Calculated properties

YPtBi (yttrium platinum bismuthide) (F4̄3m, no. 216) by SevenNet-0 (machine-learned potential) => V/N 25.6 Å^3/atom